DFT results

HSE06 hybrid DFT run on β-Ga2O3, Ir substitutional on Ga (Ir_Ga), charge +2, spin 1, on the Ga site with 6 O at a mean 2.00 Å, about Cs symmetry, nucleus: Ga with 6 O at 1.90 to 2.21 Å, 3.17 Å from the atom with the most spin, mean of 2 alike (remark: the isotropic part lacks core polarization) finished: isotropic hyperfine parameter a(⁶⁹Ga) = 14.1 MHz, Ga-69 dipolar hyperfine constant A_dip (A∥ = A_iso + 2A_dip) = 1.51 MHz
DD-PBE0 on HSE06 geometries run on GaN, Co substitutional on Ga (Co_Ga), charge +1, spin 5/2, about C3v symmetry, nucleus: Ga with 4 N at 1.94 to 1.96 Å, 5.2 Å from the atom with the most spin (remark: the isotropic part lacks core polarization) finished: isotropic hyperfine parameter a(⁶⁹Ga) = -1.63 MHz, Ga-69 dipolar hyperfine constant A_dip (A∥ = A_iso + 2A_dip) = 0.01 MHz